{"formula": "B3 Cd5 Cl1 O9", "sg": "Cm, monoclinic", "case": "neutral vacancy on the B sublattice (VB) (site 2 of 2), 36-site supercell", "xc": "DFT-PBEsol", "calculated HOMO-LUMO gap [eV]": 0.550}